DFT results

beta-copper tetraborate, point defect Si_B (site 2 of 2), substitution level 1/16 / SOGGA (remark: doubtful: it includes the strain energy of another functional's geometry) / ΔE_sub -0.42 eV
Fe3Pt4Ni2 in C2/m, (100) surface, 3.9 Å film / DFT-HSE06 (remark: doubtful: the cells may be in different spin or electronic states, so their differences needn't come from the stated change) / E_vac − E_F 4.15 eV
BiLa6Sn in P4/mmm, neutral point defect Sn_Bi, periodic cell with 32 atoms / DFT-HSE06 / N(E) within ~0.4 eV of E_F 1.031 states/eV per atom
In3N7Sc2Y2 in C2/m, neutral point defect v_Sc, 42-site supercell, all Δμ = 0 relative to the elemental phases / r²SCAN+rVV10 / formation energy E_f 10.30 eV